DFT results

According to DFT-HSE06, Pt4Se3S (space group I-42m) has a calculated E<sub>g</sub> of 1.21 eV.

At the rVV10 level, AuIn<sub>2</sub>SbTe<sub>2</sub> (space group #119) shows a calculated E<sub>g</sub> of 0.00 eV.